Calculated properties

When a pair made of an In-for-Hf substitution and a N-for-O substitution in m-hafnium oxide (charge +3, spin 1/2, on the O site with 3 Hf at a mean 2.08 Å, about C1 symmetry, nucleus: In with 6 O at 2.07 to 2.26 Å, part of the defect, 2.93 Å from the atom with the most spin) is calculated with HSE06 (remark: the isotropic part lacks core polarization), the isotropic part of the ¹¹⁵In hyperfine interaction is -7.25 MHz and the axial hyperfine parameter b for indium-115 (with A∥ = a + 2b) is 0.48 MHz. When the band of the antisymmetric N-C stretch of CH3 bonded to N (mixed with the rock of CH3 bonded to N; 2 modes per cell) at the reacting site after the step O-SiMe3* + SiH(NMe2)3 → O-SiH(NMe2)2* + SiMe3(NMe2) (earlier: SiMe3(NMe2) binds at O-H and loses NMe2 as HNMe2) on α-cristobalite SiO2(101) with 4.9 single silanols per nm² (1.6 nm² cell) is calculated with r²SCAN+rVV10 (remark: such values missed their lab check in r2SCAN+rVV10; the product may have lower forms), the harmonic wavenumber of the lowest mode in the band is 1169 cm⁻¹, the position of the band's highest-lying mode in the harmonic approximation is 1201 cm⁻¹, the harmonic frequency (E ⊥ surface) is 1180 cm⁻¹ and the IR frequency in the harmonic approximation, with the E-field along the surface is 1193 cm⁻¹.